Compound & Space group & System & Method & Remark & Result & measured \\
\hline
orthorhombic In5P4As & Imm2, orthorhombic & - & PBE0@PBE & - & theoretical Eg^dir 1.444 eV & - \\
monoclinic Zr2Ti2GaAl3 & P2/m, monoclinic & - & MACE-MPA-0 (machine-learned potential) & - & E_form -0.41 eV atom⁻¹ & - \\
vacancy-ordered double perovskite cesium tin(IV) chloride & - & - & DFT (PBE) & - & a 10.76 Å & a = 10.35 Å (K2PtCl6 type) \\
cubic GdLi & Pm-3m, cubic & - & r²SCAN+D4 & doubtful & average DOS within approximately ±0.2 eV of the Fermi level 0.842 states/eV per atom; spin polarization near EF 6.31 % & - \\
Li3VO4 & Pmn21 & neutral Cu interstitial, 32-atom cell & DFT (r2SCAN) & - & net spin magnetisation per cell 1 μB; largest single-site spin moment (m_max) 0.433 μB & - \\
trigonal AgIn & P3m1, trigonal & (11-20) facet, film thickness 4.9 Å & PET-MAD-S 1.6 (machine-learned potential) & - & specific surface energy 0.59 J/m2 & - \\
Ni2In3 & P-3m1 & (10-10) surface, 11.5 Å film & PW91 & - & average DOS within approximately ±0.2 eV of the Fermi level 0.518 states/eV per atom & - \\
wurtzite mercuric telluride & P6_3mc, hexagonal & (10-10) facet, film thickness 12.0 Å & DFT (PBE) & - & electron affinity 4.41 eV & HgTe (F-43m): electron affinity = 5.5 eV \\
hexagonal TiO (titanium monoxide) & P-62m, hexagonal & (10-11) facet, film thickness 9.5 Å & DFT (PBEsol) & - & work function 3.51 eV & TiO (phase not stated): work function = 4.7 eV (photoemission spectroscopy) \\
monoclinic TiSiO4 (titanium orthosilicate) & P2, monoclinic & - & MACE-MPA-0+D3(BJ) (machine-learned potential) & - & mean atomic volume 15.0 Å3/atom & - \\
K2Sb4S7 & C2/c & neutral Sb-on-K antisite, 26-atom cell, from the pure elements & r²SCAN+D4 & doubtful: it includes the strain energy of another functional's geometry & formation energy E_f 3.40 eV & - \\
orthorhombic CuCrSnS4 & Imma, orthorhombic & hafnium replacing tin, 1 in every 4 substituted & DFT (PBEsol) & - & substitution energy E_sub -3.14 eV & - \\
monoclinic K5Cl3Br2 & C2/m, monoclinic & (100) facet, film thickness 13.3 Å & DFT (r2SCAN) & - & specific surface energy 0.36 J/m2 & - \\
CdZnSeTe & Cm & under +2.25% of biaxial strain in the (11-20) plane (on the ordered crystal's own axes) & DFT (PBE) & - & a 7.724 Å; b-axis lattice constant 4.303 Å; lattice parameter c 7.311 Å & - \\
monoclinic InAlO3 & Cm, monoclinic & - & DFT (PBEsol) & doubtful & hole effective mass (harmonic mean over directions) 3.745 m_0 & - \\
cubic Ca2OsH6 & Fm-3m, cubic & - & MACE-MPA-0+D3(BJ) (machine-learned potential) & - & mean atomic volume 10.2 Å3/atom & - \\
Ta4W2CN5 & Pm & O substituting for N (site 5 of 5), 1 in 10 & DFT (r2SCAN) & - & substitution energy E_sub -0.72 eV & - \\
C15 MgCu2 & - & neutral oxygen interstitial, supercell size: 24 atoms & DFT (r2SCAN) & - & average DOS within approximately ±0.4 eV of the Fermi level 0.307 states/eV per atom & - \\
Ta2PdSe6 & C2/m & sheet, 2 layers & r²SCAN+D3(BJ) & - & average DOS within approximately ±0.2 eV of the Fermi level 0.131 states/eV per atom & - \\
hcp Mg & P63/mmc & neutral Mg interstitial, 36-atom cell, from the pure elements & PET-OMat-S (machine-learned potential) & - & formation energy E_f 2.32 eV & - \\
In4AlP4As & R3m & (11-20) surface, 8.3 Å film & DFT (PBEsol) & - & electron affinity 4.02 eV & - \\
Al2PAs & R3m & (11-20) surface, 3.9 Å film & DFT (PBE) & - & IP 6.02 eV & - \\
MgZnO2 & Cm & Cu substituting for Zn, under -1.5% of biaxial strain in the (10-10) plane ({211} on the underlying cubic axes), 1 in 9 & DFT (PBE) & - & net spin magnetisation per cell 1 μB; largest single-site spin moment (m_max) 0.726 μB & - \\
orthorhombic Hf3ZrO8 & Amm2, orthorhombic & neutral zirconium interstitial, supercell size: 24 atoms & HSE06@PBE & - & theoretical largest eigenvalue gap in the neighborhood of the Fermi level 3.267 eV; theoretical E_LUMO − E_HOMO 1.508 eV & - \\
α-gallium(III) oxide & R-3c, rhombohedral & (0001) facet, film thickness 4.5 Å & rev-vdW-DF2 & doubtful: it includes the strain energy of another functional's geometry & specific surface energy 1.34 J/m2 & - \\
hexagonal WSeTe & P6_3mc, hexagonal & neutral copper interstitial, 24-atom simulation cell, with respect to the elemental phases & DFT (PBE) & doubtful: it includes the strain energy of another functional's geometry & formation energy E_f 1.89 eV & - \\
trigonal Nb3W2C2N3 & P3m1, trigonal & boron replacing carbon (site 1 of 2), 25% B doping & DFT (PBE) & - & a 2.956 Å; lattice parameter c 14.43 Å; average nearest-neighbor distance at the 6-coordinate dopant site 2.253 Å; relative change in mean atomic volume 0.887 % & - \\
GeBiScTe4 & - & neutral scandium vacancy defect in a sheet, supercell size: 28 atoms & DFT (PBEsol) & doubtful: the cell, or its vacuum, may be too small for this result & electron affinity 5.30 eV & - \\
tetragonal GeSi4C5 & I-4, tetragonal & indium replacing germanium, 1 in every 4 substituted & DFT (PBEsol) & - & a 7.007 Å; lattice parameter c 4.430 Å; average nearest-neighbor distance at the 4-coordinate dopant site 2.150 Å; relative change in mean atomic volume 1.522 % & - \\
monoclinic Mo4S4SeTe3 & Pm, monoclinic & neutral tellurium vacancy defect (site 3 of 3), supercell size: 24 atoms & r²SCAN+D3(BJ) & - & average outward breathing displacement of the defect's nearest neighbours -0.067 Å; maximum displacement of a host atom from its unrelaxed position 0.071 Å & - \\
alpha-lithium aluminum oxide & R-3m, rhombohedral & germanium replacing aluminum, biaxially strained by +1% in the (0001) plane ({111} in cubic notation), substituted fraction 1/13 & vdW-DF-C09 & doubtful: it includes the strain energy of another functional's geometry & substitution energy E_sub 6.21 eV & - \\
orthorhombic Y2ScInAlN5 & Imm2, orthorhombic & - & DFT (r2SCAN) & doubtful: the cell and its end members may not have kept one structure & Sc3InAlN5–Y3InAlN5 mixing energy (Imm2 endmembers as reference) 9.715 meV per atom & - \\